{"compound": "AgBaSF", "space_group": "P4/nmm", "method": "r²SCAN", "density [g/cm³]": 5.83, "energy above competing phases [meV/atom]": -36, "cohesive energy [eV/atom]": 4.46}